DFT results

- amorphous InGaZnO₄ with a low mass density of 5.53 g cm⁻³, O atom (bonded to 2 In and 2 Zn; 3.79 Å from the defect) at interstitial H (charge -1; as a hydroxyl; nearest metals Zn at 2.3 Å, In at 2.6 Å, Zn at 2.9 Å, In at 2.9 Å and Ga at 2.9 Å): r2SCAN (remark: not checked against measurements; a learned potential made the glass; metals trap two of the electrons, and in HSE06 such forms are almost never as stable as charge +1; without the cell's charged background, about 0.2 eV higher per unit of positive charge; with the core hole its sign may differ) O 1s binding energy shift in the initial-state approximation, relative to the O mean in the pristine film 0.08 eV, initial-state oxygen 1s core-electron binding energy minus that of the same atom without the defect -0.29 eV